First-principles data

- CH2CH2I adsorbed on Ru(0001) precovered with 5.9 CH3 per nm², 1.02 nm² cell: optB88-vdW//rev-vdW-DF2 (remark: the same calculation in rev-vdW-DF2 missed its lab check on clean surfaces; an adsorbed state may be short-lived) formation energy referenced to gas-phase CH4, HI and H2 0.98 eV
- silicon (Si), Ge–vacancy defect pair (Ge_Si–V_Si), total magnetic moment 0 μB for q = +2 and 1 μB for q = +1: DD-r²SCAN mass-weighted atomic displacement between the relaxed +2 and +1 charge states 2.20 amu^½ Å, maximum displacement of any atom between the q = +2 and q = +1 geometries 0.20 angstrom
- cyclo[CH2CH2CHCHCH2CHCHCH] surface species on rhodium (111): r²SCAN+rVV10//rev-vdW-DF2 (remark: the same calculation in rev-vdW-DF2 missed its lab check; the slab's lower magnetic state isn't used) formation energy referenced to gas-phase CH4 and H2 6.57 eV
- cadmium telluride (CdTe) [#216], tellurium vacancy at a coherent twin boundary with (111) as the twin plane, rotational twin, defect charge q = 0: HSE06 on r²SCAN geometries (remark: not checked against measurements; the reference site may not be converged) E_seg at the site nearest the fault plane, negative for binding 0.050 eV
- gaseous Ga(SiH3)3⁻, doublet, anion of: tris(silyl)gallium: ωB97X-D3(BJ) Ga–Si distance (center to ligand) 2.394 angstrom, θ(Si–Ga–Si) 114 °
- H_i in an m-HfO2(001) stack with TaN(001) electrodes on both sides, embedded 3.3 Å in the electrode at interface 1, 7.5×10¹³ cm⁻²: HSE06 (remark: one site in one model; includes a wider rearrangement of the stack; only its sign was checked against measurements) change in the barrier to electrons at the gate electrode (positive when the effective work function goes up) 0.00 eV
- MoBe12 [#139], relaxed using the r2SCAN functional: PBEsol ρ₀λ product along a (constant mean free path approximation) 25.7 ×10⁻¹⁶ Ω m², ρ₀λ product along c (constant mean free path approximation) 14.9 ×10⁻¹⁶ Ω m², resistivity × mean free path (constant MFP, based on direction-averaged conductivity) 20.7 ×10⁻¹⁶ Ω m²
- methylated amorphous SiO2 with 2.8 × 10¹⁴ Si-CH3/cm² and 1.4 × 10¹⁴ OH/cm² (SiOCH model), reaction O-H* + acetone → O-(acetone·H)*, 10 Pa gas pressure, 1.45 nm² cell: transition-state theory on ωB97M-V//r²SCAN+rVV10 (remark: r2SCAN+rVV10 missed its lab check on sticking probabilities; one patch of a glass that a learned potential made; the product can fall back, so it assumes a further step that takes 1 s; the slab may have a lower form) log10(r_net / s⁻¹) per site at 150 °C, competing reactions neglected -14.4, log10(r_net / s⁻¹) per site at 250 °C, competing reactions neglected -11.8, log10(r_net / s⁻¹) per site at 350 °C, competing reactions neglected -11.5, log10(r_net / s⁻¹) per site at 450 °C, competing reactions neglected -11.8
- reaction SiBr* → Br* + Si* on Mo/Si-terminated tetragonal MoSi2(110): optB88-vdW//rev-vdW-DF2 (remark: not checked against measurements) ΔE of reaction with adsorbates at infinite separation -0.46 eV
- aqueous [Fe(CN)6]⁴⁻, octahedral, singlet, ligand bound by 6 C; ligand, in any protonation state: cyanide: ωB97M-V/SMD//B3LYP-D4 with no outer waters WBI between Fe and the ligand's donor C 0.50
- the reaction chain-C6* → CCCC* + C2* on Si-terminated C54-TiSi2(111), chain-C6: a chain of bare carbon atoms: optB88-vdW//rev-vdW-DF2 (remark: not checked against measurements; the surface itself rearranges) ΔE of reaction with adsorbates at infinite separation 0.62 eV
- gaseous MoO(OH)2⁺, doublet, cation of: dihydroxooxomolybdenum: ωB97X-D3(BJ) shortest central atom–ligand distance d(Mo–O) 1.629 angstrom, longest center-to-ligand Mo–O distance 1.798 angstrom, smallest O–Mo–O bond angle 114 °, widest O–Mo–O angle 118 °
- GaAs [F-43m], in biaxial tension in (111), equal strains in the plane, free along its normal: r2SCAN (remark: on a coarse k-mesh that may miss the band edges) energy gap Eg at the strain of maximum r2SCAN stress 0.00 eV
- neutral Ca atom interacting with a neutral Br atom in vacuum, lowest-lying state found, measured from the free-atom dissociation limit: scalar-relativistic r²SCAN (remark: not checked against measurements) interaction energy at a separation of 2 Å -1.274 eV, interaction energy at a separation of 2.2 Å -3.275 eV
- gaseous RhBr3: ωB97M-V//PBE0-D3(BJ) (remark: a ground state's spin is unsure) relative energy of the triplet state (singlet = 0) 11.5 kJ mol⁻¹, energy of the quintet relative to the singlet 37.4 kJ/mol
- single Nb adatom on a free-standing pristine 1H-WSe2 monolayer, at the energy maximum along the penetration reaction coordinate: r²SCAN+rVV10 perpendicular distance from the mid-plane of the sheet 2.46 angstrom, Bader charge of Nb 0.99 e, Hirshfeld spin population of Nb, N↑ − N↓ 0.89 μB, total magnetic moment 1 μB, shortest niobium–selenium distance 2.40 angstrom, shortest niobium–tungsten distance 2.58 angstrom
- a shorted capacitor of tetragonal (P42/nmc) Hf0.5Zr0.5O2 (100) between W(110) electrodes, 8 cation planes thick, ordered alloy, clamped to the polar phase's lattice, pseudocubic indices, fourfold axis in the plane along the polar phase's long axis, bcc W strained to fit the film, abrupt single-domain model, at the wider of its two interfaces: r²SCAN+rVV10 (remark: not checked against measurements) interfacial O–W contact density (O in the film, W in the electrode) 16.4 per nm², minimum distance between O in the film and W in the electrode 2.08 angstrom, average O(film)–W(electrode) bond length 2.16 angstrom, interfacial Zr–W contact density (Zr in the film, W in the electrode) 15.1 per nm², minimum distance between Zr in the film and W in the electrode 2.85 angstrom, average Zr(film)–W(electrode) bond length 3.33 angstrom
- 4H-SiC(0001), with one H on each top Si atom, after replacing 3.1 H per nm² by F, cell area 0.98 nm²: HSE06//r²SCAN+rVV10 (remark: on the hexagonally stacked one of this polytype's two terraces; r2SCAN+rVV10 missed its lab check on level shifts) vacuum level shift relative to the unmodified surface, referenced to the electrostatic potential deep in the slab 0.60 eV
- monoclinic hafnium oxide, H interstitial migration, path: the lowest for long-range travel within one plane, charge +1: r2SCAN (remark: a rival form or path lies close; not checked against measurements) lowest eigenvalue of the saddle-point elastic dipole tensor relative to the orientation-averaged ground state (positive for lattice expansion) -4.0 eV, intermediate principal value of the saddle-point elastic dipole tensor relative to the orientation-averaged ground state (positive = expansive) 1.7 eV, ΔP_max, largest principal elastic dipole of the transition state after subtracting the orientation-averaged ground-state dipole (positive for dilatation of the crystal) 6.6 eV
- thermal ALD of Mo on Mo(321) from Mo(C6H6)2, then O2, doses: 10 Pa for 2 s then 100 Pa for 10 s, with 5 s purges: a mean-field microkinetic model on optB88-vdW//rev-vdW-DF2 (worse than guessing on published processes) (remark: this model missed its lab check; every site acts as a step edge in the model; the precursor already loosens a ligand as it lands; the model has no sink for the precursor's carbon, so any that stays limits growth; saturation is unsure, as dense layers rebuild the surface; self-limited growth) net Mo loading per cycle at T = 400 °C 3.3 atoms/nm²
- (Mg, Zr)-codoped w-GaN with Mg on 4.17% and Zr on 4.17% of cation sites, stress-free, single Ga44Mg2Zr2N48 special quasirandom structure, lowest-barrier path found without constraints for polarization reversal in 48 formula units: HSE06 on r²SCAN+rVV10 geometries (remark: not checked against measurements) ferroelectric switching energy barrier 104.4 meV per formula unit
- reduced-density amorphous InGaZnO4 (ρ = 4.75 g cm⁻³), In atom (with a share of the trapped electrons; neighbours O at 2.14, 2.16, 2.45 and 2.48 Å; nearest metal In at 2.97 Å; 2.95 Å from the defect) at interstitial H (charge -1; as a hydroxyl; nearest metals Zn at 2.5 Å, In at 2.8 Å, Ga at 2.9 Å, In at 2.9 Å and Ga at 3.5 Å): LAK on r²SCAN geometries (remark: such values missed their lab check, which had only other elements; a learned potential made the glass; it may ionize in a larger cell; metals trap two of the electrons, and in HSE06 such forms are almost never as stable as charge +1; includes a lasting rearrangement of the glass) ¹¹⁵In quadrupole coupling C_Q (eQV_zz/h) 349 MHz, electric field gradient asymmetry parameter 0.70
- neutral Ni atom interacting with a neutral Tc atom in vacuum, lowest-lying state found, measured from the free-atom dissociation limit: scalar-relativistic CCSD(T) (remark: not checked against measurements; less sure, as one determinant describes the pair poorly) interaction energy at a separation of 1.4 Å 13.78 eV, interaction energy at a separation of 1.6 Å 3.958 eV, interaction energy at a separation of 1.8 Å -0.242 eV, interaction energy at a separation of 2 Å -1.691 eV
- CoCl2(10-14), reaction Co* + 2 Cl* + 2 THF(g) → Co vacancy + CoCl2(THF)2(g) at a top Co atom (originally bonded to 5 Cl), 1.49 nm² cell: rev-vdW-DF2//r²SCAN+rVV10 (remark: not checked against measurements) overall reaction energy per atom removed 0.41 eV